DFT results

Q: What does HSEsol give for the (100) surface of ZrRh2 [Pnma] (5.5 Å film)?
A: The DOS near EF (about ±0.2 eV) is 0.507 states/eV per atom.

Q: What does r2SCAN+SOC give for rhombohedral Zr₆AlO(112̄0) surface [No. 148] (12.5 Å thick film)?
A: The DOS near EF (about ±0.2 eV) is 0.978 states/eV per atom.

Q: What does HSEsol give for monoclinic AgZn₄(100) surface [No. 12] (11.8 Å thick film)?
A: The DOS near EF (about ±0.2 eV) is 0.224 states/eV per atom.

Task: estimate the GGA-PBEsol result for tetragonal SrScP(100) surface [No. 129] (16.6 Å thick film).
Answer: DOS near EF (about ±0.2 eV) 0.839 states/eV per atom

Q: What does r²SCAN give for the (110) surface of Mg3AgCu2 [P4/mmm] (6.6 Å film) (remark: doubtful)?
A: The DOS near EF (about ±0.2 eV) is 0.463 states/eV per atom.

Task: estimate the GGA-PBEsol result for the (110) surface of ScHfCuGa [F-43m] (6.9 Å film).
Answer: DOS near EF (about ±0.2 eV) 1.060 states/eV per atom and largest local magnetic moment (spin contribution) 0.001 Bohr magnetons

Q: What does SG4 give for rhombohedral La₄AuAg₂Ga(101̄0) surface [No. 166] (4.6 Å thick film) (remark: doubtful)?
A: The DOS near EF (about ±0.2 eV) is 1.298 states/eV per atom.

Task: estimate the HSE result for tetragonal Co₂Pt₃Cu(101) surface [No. 123] (10.4 Å thick film).
Answer: DOS near EF (about ±0.2 eV) 0.321 states/eV per atom, spin polarisation in the vicinity of the Fermi level -16.84 % and largest local magnetic moment (spin contribution) 2.398 Bohr magnetons